Simulation summary

At the PET-OMat-S (machine-learned potential) level, the (11-20) facet of Mg4RhPd2Au in R-3m, #166 (8.9 Å thick) shows a surface energy of 1.0 J/m^2.
According to GGA-PBEsol, HfNi2Ru4Zn in Amm2, #38 has a longitudinal sound velocity vl (polycrystalline) of 5.330 km/s, a polycrystalline shear wave velocity of 2.615 km/s and an elastic Debye temperature θD of 367.5 K.
At the r2SCAN meta-GGA level, a (001) film of HfAg (thickness ~13 Å, Ti replacing the outermost Hf atoms) shows a net magnetic moment μ of 0.4 Bohr magnetons per atom.
At the r2SCAN+rVV10 level, the (11-20) facet of TiSi2C3 in P3m1, #156 (7.8 Å thick) shows an E_vac − E_CBM of 4.0 eV.
According to HSE06 hybrid DFT, Ga4B2N4AsP in Cm, #8 has a Voigt–Reuss–Hill shear modulus of 114.2 GPa, a Young's modulus (Voigt–Reuss–Hill average) of 281.9 GPa, a mixing enthalpy with respect to Imm2 Ga2BN2P and Imm2 Ga2BN2As of 1.700 meV atom⁻¹, a Hill-averaged Poisson ratio of 0.234, a Vickers hardness (empirical model) of 17.25 GPa and a longitudinal sound velocity vl (polycrystalline) of 7.796 km/s.
According to GGA-PBEsol, neutral antisite Mo on the Pt sublattice (Mo_Pt) (site 5 of 5) in MoCoPt14 in P4/mmm, #123 (32-atom supercell) has a N(E) within ~0.4 eV of EF of 1.106 states/eV per atom, a degree of spin polarisation around EF of -11.94 %, a net spin magnetisation per cell of 6.18 μB and a maximum site-projected spin moment of 2.060 μB.
According to HSE06 hybrid DFT, the neutral Cr vacancy (V_Cr) in Cr3N in P312, #149 (24-atom supercell) has a N(E) within ~0.4 eV of EF of 0.610 states/eV per atom.
According to HSEsol, SrPb4Se5 in Immm has a calculated VBM–CBM gap of 1.3 eV.
At the N12-SX level, SiGe in R3 shows a calculated width of the largest electronic gap close to EF of 1.144 eV and a calculated energy gap between occupied and unoccupied states of 1.144 eV. As measured, Si0.5Ge0.5 (alloy, amorphous) has an optical gap of 1.43 eV (film, hydrogenated a-Si,Ge:H, about 50 at.% Ge, magnetron sputtered, Tauc plot).
According to TASK, the (100) facet of CaIrSn in P4/nmm, #129 (11.0 Å thick) has a N(E) within ~0.2 eV of EF of 0.420 states/eV per atom.
According to PET-OMat-S (machine-learned potential), the (010) surface of Ca6Pt5Ag in Cmmm (22.0 Å film) has a surface energy of 0.7 J/m^2.
At the SCAN level, AgRa2ReS2O4 in I4/mmm, #139 (remark: doubtful: it includes the strain energy of another functional's geometry) shows a mixing enthalpy with respect to Fm-3m AgRa2ReO6 and Fm-3m AgRa2ReS6 of 64.23 meV atom⁻¹.